ErZnTl [P63/mmc] by r2SCAN => elastic tensor component C11 149 GPa, elastic tensor component C12 56.0 GPa, elastic tensor component C13 44.8 GPa, elastic tensor component C33 94.3 GPa, elastic tensor component C44 53.4 GPa
C16H16Cl2O2Sn [Cc] by r²SCAN+rVV10 => elastic tensor component C46 0.0 GPa
HfZrO4 [I41md] by r2SCAN => elastic tensor component C11 442 GPa, elastic tensor component C12 22.4 GPa, elastic tensor component C13 152 GPa, elastic tensor component C33 476 GPa, elastic tensor component C44 104 GPa, elastic tensor component C66 39.8 GPa
Ti2WMoC3 (titanium tungsten molybdenum carbide) [#8] by r2SCAN => elastic tensor component C46 -4.7 GPa
YFeGe2 [P21/m] by r2SCAN => elastic tensor component C46 -1.1 GPa
intermetallic Hf2Pd9Ga [#123] by r2SCAN => elastic tensor component C11 268 GPa, elastic tensor component C12 146 GPa, elastic tensor component C13 147 GPa, elastic tensor component C33 259 GPa, elastic tensor component C44 100 GPa, elastic tensor component C66 101 GPa
BaP2TeO8 [#12] by r2SCAN => elastic tensor component C44 36.2 GPa, elastic tensor component C55 31.6 GPa, elastic tensor component C66 23.9 GPa, elastic tensor component C15 -10.1 GPa, elastic tensor component C25 -14.0 GPa, elastic tensor component C35 -14.0 GPa
Ni13Al2 [P-1] by r2SCAN => elastic tensor component C11 309 GPa, elastic tensor component C12 166 GPa, elastic tensor component C13 138 GPa, elastic tensor component C22 304 GPa, elastic tensor component C23 139 GPa, elastic tensor component C33 332 GPa